{"formula": "gaseous GeF4(NHMe2)", "case": "name: (dimethylamine)tetrafluorogermanium", "xc": "ωB97X-D3(BJ)", "shortest distance from the central germanium atom to a ligand fluorine atom [Å]": 1.730, "maximum Ge–F distance (central atom to ligand) [Å]": 1.738, "Ge-N internuclear distance [Å]": 2.094, "min ∠F-Ge-F [°]": 95, "largest angle subtended at Ge by two F atoms [°]": 121, "smallest ∠(F–Ge–N) [°]": 84}
{"formula": "gaseous GeF4(PMe3)", "xc": "PBE0-D3(BJ)", "shortest center-to-ligand Ge-F distance [Å]": 1.721, "r_max(Ge–F), central atom to ligand [Å]": 1.747, "R(Ge-P), central atom-ligand [Å]": 2.422, "intrinsic atomic orbital charge on the central Ge [e]": 1.75, "Bader partial charge on the Ge centre [e]": 2.55}
{"formula": "gaseous GeF4(SMe2)⁻", "case": "doublet, in loosely held pieces, anion of: (dimethyl sulfide)tetrafluorogermanium", "xc": "ωB97X-D3(BJ)", "Ge-F distance (min.) [Å]": 1.770, "Ge-S internuclear distance [Å]": 5.070}
{"formula": "gaseous GeF3(OH)⁻", "case": "doublet, anion of: trifluoro(hydroxy)germane", "xc": "ωB97X-D3(BJ)", "shortest distance from the central germanium atom to a ligand fluorine atom [Å]": 1.780, "maximum Ge–F distance (central atom to ligand) [Å]": 1.880, "Ge-O internuclear distance [Å]": 1.807, "min ∠F-Ge-F [°]": 94, "largest angle subtended at Ge by two F atoms [°]": 167, "smallest ∠(F–Ge–O) [°]": 92}